When a thin (110)-oriented layer of NiAlP (slab thickness of about 12 Å, indexed in the ordered cell, Al atoms nearest the surface replaced with Ga) is calculated with DFT-PBEsol, the computed band gap is 0.00 eV.

When a thin (101)-oriented layer of Nb2Co (thickness ~10 Å, Ni replacing the outermost Co atoms) is calculated with hybrid DFT (HSE06), the computed band gap is 0.00 eV.